ZrPt3S2Se6 (P3m1), neutral Pt vacancy (site 2 of 3), 36-atom cell, from the pure elements / r²SCAN+D3(BJ) / formation energy E_f: 4.19 eV
In2Ga3P3As2 (R3m), neutral Ga vacancy (site 1 of 3), 40-atom cell, from the pure elements / HSE (remark: doubtful: it includes the strain energy of another functional's geometry) / formation energy E_f: 4.01 eV
Sc₁₀In₃Sb₃ (P6̄2m, #189), neutral In monovacancy (V_{In}), 32 atoms per supercell, pure elements as reference / GGA-PBEsol / formation energy E_f: 2.58 eV
Cd₅S₂Se₃ (Cm, #8), neutral S monovacancy (V_{S}) (site 2 of 2), 30 atoms per supercell, pure elements as reference / GGA-PBEsol / formation energy E_f: 2.75 eV
Si₆CGe₅ (Pm, #6), neutral native C interstitial (Cᵢ), 24 atoms per supercell, pure elements as reference / MACE-MPA-0 (machine-learned potential) / formation energy E_f: 0.57 eV
HfZr₃Al₂C₂ (P3m1, #156), neutral native C interstitial (Cᵢ), 32 atoms per supercell, pure elements as reference / LDA (remark: doubtful: it includes the strain energy of another functional's geometry) / formation energy E_f: 0.88 eV
MgCu2O4 (Imma), neutral Mg vacancy, 28-atom cell, from the pure elements / HSE (remark: doubtful: it includes the strain energy of another functional's geometry) / formation energy E_f: 8.35 eV
InAl₂PSb₂ (P3m1, #156), neutral P monovacancy (V_{P}), 54 atoms per supercell, pure elements as reference / r²SCAN / formation energy E_f: 2.14 eV
WTiMo₂S₈ (Imm2, #44), neutral antisite Ti on the Mo sublattice (Ti_{Mo}), 24 atoms per supercell, pure elements as reference / r²SCAN+D3(BJ) / formation energy E_f: -0.36 eV
Y₆ScGaN₈ (R3̄m, #166), neutral interstitial H (Hᵢ), 48 atoms per supercell, pure elements as reference / LDA (remark: doubtful: it includes the strain energy of another functional's geometry) / formation energy E_f: -0.25 eV
orthorhombic Ga2Se3 (Imm2), neutral Se vacancy (3-fold site), 45-atom cell, Se-rich / PET-OMat-S (machine-learned potential) / formation energy E_f: 2.71 eV
Cd₂Hg₃STe₄ (Cm, #8), neutral antisite Cd on the Hg sublattice (Cd_{Hg}) (site 2 of 3), 30 atoms per supercell, pure elements as reference / r²SCAN / formation energy E_f: -0.72 eV
TiGaF₆ (R3̄, #148), neutral Ti monovacancy (V_{Ti}), 32 atoms per supercell, pure elements as reference / r²SCAN (remark: doubtful: the reference from which the result counts may be unsound) / formation energy E_f: 6.88 eV
Sr₄MgZn₃ (Pmm2, #25), neutral Zn monovacancy (V_{Zn}) (7-fold site), 32 atoms per supercell, pure elements as reference / optPBE-vdW (remark: doubtful: it includes the strain energy of another functional's geometry) / formation energy E_f: 0.80 eV
InGa₃Te₂Se₂ (R3m, #160), neutral Se monovacancy (V_{Se}) (site 1 of 2), 32 atoms per supercell, pure elements as reference / r²SCAN+D3(BJ) / formation energy E_f: 2.84 eV
Mg₂RuH₆ (Fm3̄m, #225), neutral antisite Mg on the Ru sublattice (Mg_{Ru}), 72 atoms per supercell, pure elements as reference / HSE (remark: doubtful: it includes the strain energy of another functional's geometry) / formation energy E_f: 4.48 eV
WMo₃ (Pm3̄n, #223), neutral antisite W on the Mo sublattice (W_{Mo}), W-rich case, periodic cell with 32 atoms / r²SCAN+SOC (remark: doubtful: it includes the strain energy of another functional's geometry) / formation energy E_f: 0.14 eV
CuIn (I4/m, #87), neutral interstitial He (Heᵢ), In-rich case, periodic cell with 24 atoms / r²SCAN-L (remark: doubtful: it includes the strain energy of another functional's geometry) / formation energy E_f: 0.94 eV
Fr₂NaFeCl₆ (Fm3̄m, #225), neutral interstitial O (Oᵢ), 30 atoms per supercell, pure elements as reference / r²SCAN / formation energy E_f: 2.77 eV
BaNi2SnSb (P4/nmm), neutral Sb vacancy, 30-atom cell, from the pure elements / GGA-PBEsol / formation energy E_f: 2.47 eV
Au₄Ag₇Sb (C2/m, #12), neutral Ag monovacancy (V_{Ag}) (site 1 of 4), 36 atoms per supercell, pure elements as reference / MACE-MPA-0 (machine-learned potential) / formation energy E_f: 0.69 eV
Nb₁₃Au₃ (Pmmm, #47), neutral Nb monovacancy (V_{Nb}) (site 4 of 6), Nb-rich case, periodic cell with 32 atoms / optPBE-vdW (remark: doubtful: it includes the strain energy of another functional's geometry) / formation energy E_f: 2.54 eV
GaAl₇As₄Sb₄ (R3m, #160), neutral As monovacancy (V_{As}) (site 1 of 4), 48 atoms per supercell, pure elements as reference / GGA-PBEsol / formation energy E_f: 3.94 eV
Ti₂Nb₂CN₃ (P4mm, #99), neutral Nb monovacancy (V_{Nb}) (next to 4 C and 2 N), 32 atoms per supercell, pure elements as reference / SevenNet-l3i5 (machine-learned potential) / formation energy E_f: 3.51 eV
Hf₄TaNb₃N₈ (Pm, #6), neutral antisite Ta on the Nb sublattice (Ta_{Nb}) (site 1 of 3), 32 atoms per supercell, pure elements as reference / GGA-PBEsol / formation energy E_f: 0.09 eV
Cu₇Ge (Fm3̄m, #225), neutral Ge monovacancy (V_{Ge}), Ge-rich case, periodic cell with 32 atoms / r²SCAN / formation energy E_f: 1.22 eV
YRh₄NiGa₂ (P4/mmm, #123), neutral antisite Ga on the Y sublattice (Ga_{Y}), 32 atoms per supercell, pure elements as reference / PET-OMat-S (machine-learned potential) / formation energy E_f: 0.75 eV
W₂Mo₂Se₃Te₅ (P3m1, #156), neutral Se monovacancy (V_{Se}) (site 3 of 3), 36 atoms per supercell, pure elements as reference / rev-vdW-DF2 / formation energy E_f: 3.47 eV
Ti₂NbAl₉ (Immm, #71), neutral interstitial N (Nᵢ), 36 atoms per supercell, pure elements as reference / optB88-vdW (remark: doubtful: it includes the strain energy of another functional's geometry) / formation energy E_f: -0.93 eV
Co2Pt5Ni5 (C2/m), neutral Co vacancy, 36-atom cell, from the pure elements / optPBE-vdW (remark: doubtful: it includes the strain energy of another functional's geometry) / formation energy E_f: 1.25 eV
Ti₂Mn₂Ir₂AlGe (P4̄m2, #115), neutral Ti monovacancy (V_{Ti}) (site 2 of 2), 32 atoms per supercell, pure elements as reference / SevenNet-0 (machine-learned potential) / formation energy E_f: 1.74 eV
La₂Ir₄RhGe₃ (P4̄m2, #115), neutral La monovacancy (V_{La}), 30 atoms per supercell, pure elements as reference / SCAN+rVV10 (remark: doubtful: it includes the strain energy of another functional's geometry) / formation energy E_f: 5.72 eV